Calculated properties

formula & space group & system & theory & remark & result \\
\hline
Ti$_6$Ga$_2$C & P4/mmm & - & LDA & doubtful: it includes the strain energy of another functional's geometry & formation energy per atom -0.51 eV atom⁻¹ \\
Pb$_2$ZnSe$_2$Te & P$\bar{3}$m1 & - & HSE06 & - & calculated smallest valence-to-conduction band gap at the same k-point 0.925 eV \\
CdSnSb$_2$ & I$\bar{4}$2d & biaxial ε$_∥$ = +2.4%, (100) plane & HSE06 & - & calculated electronic band gap 0.00 eV \\
Z-phase TaCrN & P4/nmm & - & r2SCAN-L & - & cell volume per atom 11.1 Å³ per atom \\
Rh2AgZn3 & P4/mmm & - & SOGGA11 & - & calculated electronic band gap 0.00 eV \\
Hf$_2$TiN$_2$ & R$\bar{3}$m & - & PBEsol & - & electrical resistivity at 300 K 72.8 μΩ cm \\
TaAl$_5$ & P4/mmm & - & HSE06 & - & formation energy per atom -0.08 eV atom⁻¹ \\
In$_5$AlSb$_4$As$_2$ & P3m1 & - & HSE06 & - & cell volume per atom 31.8 Å³ per atom \\